First-principles data

According to GGA-PBEsol, Ta$_{4}$Nb$_{2}$Mo$_{3}$W$_{3}$ (R$\bar{3}$m) (1 + 1 superlattice) has a bulk modulus of 242 GPa.
According to LDA, alpha-ZrSi has a density of states within about 0.4 eV of the Fermi level of 0.325 states/eV per atom.
According to HSEsol, Ni2B (P63/mmc) has a calculated band gap of 0.00 eV. Measurements on Ni2B (I4/mcm) find a band gap of 0 eV (metallic, no gap).
At the SevenNet-l3i5 (machine-learned potential) level, ordered AlP$_{0.5}$Sb$_{0.5}$ (R$\bar{3}$m) shows a volume of 19.6 Å³/atom.